Computed values

1. Re_3/ML-MoTe2 (ML = monolayer), lowest-energy structure found, unreacted with the surface: r2SCAN+rVV10 (remark: this method missed its lab check; rests on an intact structure that is metastable against reacting with the surface) energy per metal atom referenced to the bulk phase of the metal 4.44 eV, cluster binding energy per atom with respect to atoms in vacuum (> 0 if bound) 3.52 eV
2. 4-atom Ti cluster on β-Si3N4(10-10) with 4.5 NH2 and 4.5 NH per nm², lowest-energy structure found, unreacted with the surface: r2SCAN+rVV10 (remark: this method missed its lab check; rests on an intact structure that is metastable against reacting with the surface) energy per metal atom referenced to the bulk phase of the metal 2.06 eV, cluster binding energy per atom with respect to atoms in vacuum (> 0 if bound) 2.81 eV, E_frag (2 + 2 atoms, fragments adsorbed) 3.49 eV
3. 4-atom cobalt nucleus on the clean IrO2(110) surface, lowest-energy structure found, unreacted with the surface: r2SCAN+rVV10 (remark: this method missed its lab check; the thin slab distorts; the reference is hcp Co, though this method puts fcc lower) energy per metal atom referenced to the bulk phase of the metal 0.40 eV